wurtzite gallium nitride, defect pair of silicon on the gallium site and manganese on the gallium site, most stable geometry for each charge state by HSE06 (remark: not checked against measurements) => algebraically smallest eigenvalue of P_ij, the elastic dipole tensor, in the 0 charge state (positive if the crystal expands) -2.5 eV, intermediate eigenvalue of the elastic dipole tensor in charge state 0 (positive for lattice expansion) -2.0 eV, largest eigenvalue of the defect force-dipole tensor at charge 0 (positive when the defect expands the lattice) -0.7 eV